compound  space group  functional  ΔEf [eV/atom]
C3H10Cl2N2O4  P-1  MACE-MPA-0+D3(BJ) (machine-learned potential)  -0.33